Calculated properties

An iodine dopant on an arsenic site (I_{As}) in CuAu-ordered GaAlAs2 (P-4m2) (atomically ordered alloy) was studied in DFT-HSE06, where its nearest-neighbour I–Al distance, charge state +2 equals 2.78 Å, its I off-site displacement, q = +2 equals 0.02 Å, its nearest-neighbour I–Al distance, charge state 0 equals 2.74 Å and its I off-site displacement, q = 0 equals 0.14 Å.